DFT results

[r2SCAN+rVV10] Cs4Cu6S5 in P31m: electrons per atom (filled shells, Cs 5p) = 6.0, band centre from the valence band top (filled shells, Cs 5p) = -8.52 eV, electrons per atom (filled shells, Cu 3d) = 9.7, band centre from the valence band top (filled shells, Cu 3d) = -1.85 eV, electrons per atom (filled shells, S 3p) = 5.1, band centre from the valence band top (filled shells, S 3p) = -2.79 eV
[r2SCAN+rVV10] CsScUS₅ in Cmcm: electrons per atom (filled shells, Cs 5p) = 6.0, band centre from the valence band top (filled shells, Cs 5p) = -8.68 eV, electrons per atom (filled shells, Sc 3d) = 1.6, electrons per atom (filled shells, U 6d) = 2.4, electrons per atom (filled shells, U 5f) = 2.9, band centre from the valence band top (filled shells, U 5f) = -0.90 eV
[r²SCAN] IrAl₆Ge₂ in P-62m: electrons per atom (filled shells, Ge 4p) = 3.1, band centre from the Fermi level (filled shells, Ge 4p) = -3.79 eV
[r²SCAN] Ag₂AuV₃S₆ in P-62m: electrons per atom (filled shells, S 3p) = 4.6, band centre from the Fermi level (filled shells, S 3p) = -4.32 eV
[r²SCAN] Zr₁₀CoBi₆ in P-31m: electrons per atom (filled shells, Bi 6p) = 3.5, band centre from the Fermi level (filled shells, Bi 6p) = -3.74 eV
[r²SCAN] Zr₅SnSi₂ in I4/mcm: electrons per atom (filled shells, Si 3p) = 2.9, band centre from the Fermi level (filled shells, Si 3p) = -2.86 eV
[r²SCAN] YFeGe2 in Pnma: electrons per atom (filled shells, Ge 4p) = 3.0, band centre from the Fermi level (filled shells, Ge 4p) = -3.71 eV
[r²SCAN] CaZn2P2 in P-3m1: electrons per atom (filled shells, Zn 3d) = 10, band centre from the valence band top (filled shells, Zn 3d) = -7.40 eV, electrons per atom (filled shells, P 3p) = 4.8, band centre from the valence band top (filled shells, P 3p) = -2.88 eV
[r2SCAN+rVV10] Rb₃AuCl₆ in P2₁/c: electrons per atom (filled shells, Rb 4p) = 6.0, band centre from the valence band top (filled shells, Rb 4p) = -8.69 eV, electrons per atom (filled shells, Au 5d) = 9.0, band centre from the valence band top (filled shells, Au 5d) = -3.67 eV, electrons per atom (filled shells, Cl 3p) = 5.6, band centre from the valence band top (filled shells, Cl 3p) = -1.35 eV
[r²SCAN] Y₅Ir₂Sb in I4/mcm: electrons per atom (filled shells, Y 4d) = 2.0, band centre from the Fermi level (filled shells, Y 4d) = -2.20 eV, electrons per atom (filled shells, Ir 5d) = 8.1, band centre from the Fermi level (filled shells, Ir 5d) = -2.62 eV, electrons per atom (filled shells, Sb 5s) = 1.5, band centre from the Fermi level (filled shells, Sb 5s) = -9.85 eV
[r²SCAN] La₃AuGa₃Ge₂ in P-62m: electrons per atom (filled shells, Ge 4p) = 2.7, band centre from the Fermi level (filled shells, Ge 4p) = -2.36 eV
[r²SCAN] Ca₂Ir₃AuGa₄ in P-4m2: electrons per atom (filled shells, Ga 4p) = 2.3, band centre from the Fermi level (filled shells, Ga 4p) = -3.61 eV
[r2SCAN+rVV10] double perovskite Cs₂BiCuCl₆: electrons per atom (filled shells, Cs 5p) = 6.0, band centre from the valence band top (filled shells, Cs 5p) = -8.38 eV, electrons per atom (filled shells, Bi 6s) = 2.0, band centre from the valence band top (filled shells, Bi 6s) = -10.78 eV, electrons per atom (filled shells, Bi 6p) = 1.9, electrons per atom (filled shells, Cu 3d) = 9.8
[r²SCAN] V₁₀Ge₇ in P-31m: electrons per atom (filled shells, V 3d) = 4.0, band centre from the Fermi level (filled shells, V 3d) = -2.00 eV, electrons per atom (filled shells, Ge 4s) = 1.4, band centre from the Fermi level (filled shells, Ge 4s) = -9.68 eV, electrons per atom (filled shells, Ge 4p) = 3.1, band centre from the Fermi level (filled shells, Ge 4p) = -3.86 eV
[r²SCAN] Zr₂PdSb in P2₁/m: electrons per atom (filled shells, Zr 4d) = 3.1, band centre from the Fermi level (filled shells, Zr 4d) = -2.04 eV, electrons per atom (filled shells, Pd 4d) = 9.1, band centre from the Fermi level (filled shells, Pd 4d) = -3.94 eV, electrons per atom (filled shells, Sb 5s) = 1.5, band centre from the Fermi level (filled shells, Sb 5s) = -10.43 eV
[r²SCAN] SrScMgPt₂ in I-4m2: electrons per atom (filled shells, Sc 3d) = 1.9, band centre from the Fermi level (filled shells, Sc 3d) = -2.40 eV, electrons per atom (filled shells, Pt 5d) = 9.3, band centre from the Fermi level (filled shells, Pt 5d) = -3.42 eV
[r2SCAN+U] BaSr7MnTi7O24 in R3m: electrons per atom (filled shells, O 2p) = 5.1, band centre from the valence band top (filled shells, O 2p) = -2.28 eV
[r2SCAN+rVV10] C12H21CuN2Si in P-1: electrons per atom (filled shells, N 2p) = 3.9, band centre from the valence band top (filled shells, N 2p) = -4.69 eV, electrons per atom (filled shells, H 1s) = 0.6, band centre from the valence band top (filled shells, H 1s) = -5.70 eV, electrons per atom (filled shells, Cu 3d) = 9.7, band centre from the valence band top (filled shells, Cu 3d) = -1.34 eV
[r²SCAN] Au₅In₃ in Cmmm: electrons per atom (filled shells, Au 5d) = 9.7, band centre from the Fermi level (filled shells, Au 5d) = -4.93 eV, electrons per atom (filled shells, In 5s) = 1.3, band centre from the Fermi level (filled shells, In 5s) = -6.07 eV, electrons per atom (filled shells, In 5p) = 2.3, band centre from the Fermi level (filled shells, In 5p) = -4.36 eV
[r2SCAN+U] MgCoCr₄O₈ in I-4m2: electrons per atom (filled shells, Co 3d) = 7.2, band centre from the valence band top (filled shells, Co 3d) = -2.86 eV, electrons per atom (filled shells, Cr 3d) = 4.1, band centre from the valence band top (filled shells, Cr 3d) = -2.20 eV, electrons per atom (filled shells, O 2p) = 5.1, band centre from the valence band top (filled shells, O 2p) = -3.73 eV
[r²SCAN] NiRhPtAl in I-4m2: electrons per atom (filled shells, Ni 3d) = 8.7, band centre from the Fermi level (filled shells, Ni 3d) = -2.27 eV, electrons per atom (filled shells, Rh 4d) = 8.5, band centre from the Fermi level (filled shells, Rh 4d) = -2.72 eV, electrons per atom (filled shells, Pt 5d) = 9.0, band centre from the Fermi level (filled shells, Pt 5d) = -3.99 eV
[r²SCAN] Y₅Pd₄In in P4/mmm: electrons per atom (filled shells, In 5p) = 2.3, band centre from the Fermi level (filled shells, In 5p) = -2.06 eV
[r²SCAN] LaPd₆Au₅ in Immm: electrons per atom (filled shells, Au 5d) = 9.7, band centre from the Fermi level (filled shells, Au 5d) = -4.01 eV
[r²SCAN] Dy₅Ru₁₉P₁₂ in P-62m: electrons per atom (filled shells, Dy 5d) = 2.2, band centre from the Fermi level (filled shells, Dy 5d) = -2.88 eV, electrons per atom (filled shells, Ru 4d) = 7.4, band centre from the Fermi level (filled shells, Ru 4d) = -2.65 eV, electrons per atom (filled shells, P 3p) = 3.3, band centre from the Fermi level (filled shells, P 3p) = -5.12 eV
[r²SCAN] La₂PuTaN₅ in Cmc2₁: electrons per atom (filled shells, La 5d) = 1.3, band centre from the valence band top (filled shells, La 5d) = -3.03 eV, electrons per atom (filled shells, La 4f) = 0.2, band centre from the valence band top (filled shells, La 4f) = -2.29 eV, electrons per atom (filled shells, Pu 6d) = 1.6, band centre from the valence band top (filled shells, Pu 6d) = -3.21 eV
[r2SCAN+U] KCo₃Fe(PO₄)₃ in Pnnm: electrons per atom (filled shells, K 3p) = 6.0, band centre from the valence band top (filled shells, K 3p) = -12.87 eV, electrons per atom (filled shells, Co 3d) = 7.2, band centre from the valence band top (filled shells, Co 3d) = -3.56 eV, electrons per atom (filled shells, Fe 3d) = 6.2, band centre from the valence band top (filled shells, Fe 3d) = -3.34 eV
[r2SCAN+rVV10] AgSbS₃ in R-3: electrons per atom (filled shells, Ag 4d) = 9.7, band centre from the valence band top (filled shells, Ag 4d) = -3.13 eV, electrons per atom (filled shells, Sb 5s) = 1.4, band centre from the valence band top (filled shells, Sb 5s) = -10.19 eV, electrons per atom (filled shells, Sb 5p) = 2.5, electrons per atom (filled shells, S 3p) = 4.6
[r²SCAN] HfTa(PO4)3 in R3c: electrons per atom (filled shells, O 2p) = 5.0, band centre from the valence band top (filled shells, O 2p) = -2.83 eV
[r²SCAN] Sr2Ir3PtSb4 in P-4m2: electrons per atom (filled shells, Ir 5d) = 8.3, band centre from the Fermi level (filled shells, Ir 5d) = -2.71 eV, electrons per atom (filled shells, Pt 5d) = 9.2, band centre from the Fermi level (filled shells, Pt 5d) = -3.55 eV, electrons per atom (filled shells, Sb 5s) = 1.6, band centre from the Fermi level (filled shells, Sb 5s) = -10.28 eV
[r2SCAN+U] LaCu₃Pd₄O₁₂ in Im-3: electrons per atom (filled shells, La 5d) = 1.1, band centre from the Fermi level (filled shells, La 5d) = -4.16 eV, electrons per atom (filled shells, La 4f) = 0.2, band centre from the Fermi level (filled shells, La 4f) = -2.91 eV, electrons per atom (filled shells, Cu 3d) = 9.2, band centre from the Fermi level (filled shells, Cu 3d) = -4.19 eV
[r²SCAN] Ca₃Ga₄Ge₄ in Immm: electrons per atom (filled shells, Ga 4s) = 1.3, band centre from the Fermi level (filled shells, Ga 4s) = -6.10 eV, electrons per atom (filled shells, Ga 4p) = 2.1, band centre from the Fermi level (filled shells, Ga 4p) = -4.27 eV, electrons per atom (filled shells, Ge 4s) = 1.5, band centre from the Fermi level (filled shells, Ge 4s) = -8.43 eV
[r²SCAN] Zr₆Ru₇Ga₁₆ in Fm-3m: electrons per atom (filled shells, Ga 4p) = 2.1, band centre from the Fermi level (filled shells, Ga 4p) = -3.71 eV